First-principles data

formula; system; theory; remark; A_iso(¹⁷⁷Hf) [MHz]; b(¹⁷⁷Hf) in A∥ = a + 2b [MHz]
monoclinic hafnium oxide; F_O-C_O complex, charge +2, spin 1/2, on the O site with 3 Hf at a mean 2.08 Å and the O site with 3 Hf at a mean 2.08 Å, about C1 symmetry, nucleus: Hf with 7 O at 2.03 to 2.23 Å, 3.14 Å from the atom with the most spin; PBEsol on HSE06 geometries; the isotropic part lacks core polarization; 32.1; 2.35